[DFT-r2SCAN] Ca₂₀Si₈O₃₃(CO₃)₃ in P1: theoretical energy band gap = 3.90 eV
[DFT-r2SCAN] cubic BaSnO₃ in Pm-3m: magnetization M = 0.00 Bohr magnetons per atom